r2SCAN meta-GGA predicts that TaVPt2 (P4/mmm) has a cell volume per atom of 15 Å³ per atom.
r2SCAN+rVV10 gives Ba3AlBi3 (Cmce) a hole effective mass along the c axis of 0.27 mₑ, a hole effective mass along b of 0.96 mₑ and a mh* (∥ a) of 1.4 mₑ.